Simulation summary

Al(N(CH3)2)2(acac) adsorbed on Al-terminated θ-CuAl2(001), acac: acetylacetonate by rev-vdW-DF2 -> shortest bond from adsorbate Al to surface Al 3.14 Å, shortest bond from adsorbate C to surface Al 2.12 Å, shortest bond from adsorbate O to surface Al 1.86 Å, shortest bond from adsorbate N to surface Al 2.06 Å, longest C-C bond length within the adsorbate 1.53 Å, longest Al-O bond length within the adsorbate 1.81 Å
AlH2Cl adsorbed on Al/Sc-terminated Al3Sc(111) by rev-vdW-DF2 (remark: some starts fell apart, so it may be short-lived) -> shortest bond from adsorbate Al to surface Al 2.66 Å, shortest bond from adsorbate Al to surface Sc 2.81 Å, shortest bond from adsorbate H to surface Al 1.81 Å, shortest bond from adsorbate H to surface Sc 2.05 Å, Al-Cl bond length within the adsorbate 2.12 Å, longest Al-H bond length within the adsorbate 1.74 Å
AlHCl$_{2}$/Al$_{3}$Ti(110) (Al-terminated) by rev-vdW-DF2 -> shortest bond from adsorbate Al to surface Al 2.62 Å, shortest bond from adsorbate Al to surface Ti 2.66 Å, shortest bond from adsorbate Cl to surface Al 2.59 Å, shortest bond from adsorbate H to surface Al 1.75 Å, Al-Cl bond length within the adsorbate 2.26 Å, Al-H bond length within the adsorbate 1.79 Å
Al(CH$_{3}$)$_{3}$Cl/RuAl(100) (Al-terminated) by rev-vdW-DF2 (remark: an adsorbate has partly split) -> shortest bond from adsorbate Al to surface Al 2.59 Å, shortest bond from adsorbate Al to surface Ru 2.67 Å, shortest bond from adsorbate C to surface Al 2.17 Å, shortest bond from adsorbate Cl to surface Al 2.28 Å, longest Al-C bond length within the adsorbate 2.26 Å, Al-Cl bond length within the adsorbate 2.80 Å